DFT results

monoclinic HfO2(001) hydroxylated to 7.6 bridged OH groups/nm², intact adsorbed RuO4, coverage 0.95 per nm² | r²SCAN on r²SCAN+rVV10 geometries | ΔE_vac relative to the adsorbate-free surface -0.06 eV
α-Al2O3(1-102) after hydroxylation, with 4.1 OH/nm² in terminal and 4.1 OH/nm² in bridging positions, reacted HF (split into F (on Al) and H (on O)), coverage 0.82 per nm² | r²SCAN on r²SCAN+rVV10 geometries (remark: other products may be lower) | ΔE_vac relative to the adsorbate-free surface 0.03 eV